First-principles data

We ran rSCAN on K2SrH2Br2 (#123) (at 4 GPa) and found that its calculated VBM–CBM gap is 3.17 eV.
When TiGeN2O (#8) is calculated with mBJ, the calculated VBM–CBM gap is 3.05 eV.